Calculated properties

Formula, Symmetry, System, Theory, Result
LaPrS₂Cl₂, #99, 1 + 1 superlattice, M06-SX, net magnetic moment μ 0.3 μB/atom
MgGeSb2, I-42d, -, SG4, volume per atom 31 Å³/atom
cobalt(II) selenide, -, "2D slab, two layers, parallel, Se over Se", r²SCAN+rVV10, unit cell dimension a 3.684 Å; average nearest-neighbor distance 2.261 Å; vertical height h between the lowest and highest atoms 9.428 Å; centre-to-centre interlayer spacing 6.373 Å
Ti₄GeC₂P, #187, -, r2SCAN, electronic density of states near the Fermi level (within about 0.4 eV) 0.384 states/eV per atom